Computed values

Crystal  Method  Closest Rh-Rh approach [Å]
sigma-3 asymmetric tilt grain boundary (441)/(225) with tilt axis [1-10] in fcc Rh  r²SCAN  2.57